Computed values

Compound & Case & Functional & Remark & log10(R_Cu(111)/R_ZrO$_{2}$) for uptake at 150 °C & log10(R_Cu(111)/R_ZrO$_{2}$) for uptake at 250 °C & log10(R_Cu(111)/R_ZrO$_{2}$) for uptake at 350 °C \\
\hline
bare Cu(111) vs. monoclinic ZrO$_{2}$(-111) hydroxylated to 4.5 nm⁻² bridging OH & initial uptake of HfCl4 after the inhibitor acetylacetone (enol) (100 Pa; a layer with a one-molecule gap in each cell wherever it stays), gas-phase precursor at a pressure of 10 Pa & transition-state theory on r²SCAN+rVV10 (no better than guessing on published processes) & this method missed its lab check on sticking probabilities; first steps on ideal surfaces, not a film's selectivity; this approach missed its lab check on selectivity; uptake on Cu(111) may be too high; uptake on ZrO2 may be too high & 0.0 & 0.0 & 0.0 \\